| compound | symmetry | system | functional | net spin moment of the cell [μB] | largest spin moment on one atom [μB] |
|---|---|---|---|---|---|
| 4H-ZnS | P63mc | Ru on the Zn site (site 2 of 2), site fraction 1/16 | r2SCAN+rVV10 | 2 | 1.303 |
| monoclinic La2CoPtO6 | P21/c | In on the Co site, site fraction 1/4 | PBEsol | 8 | 2.197 |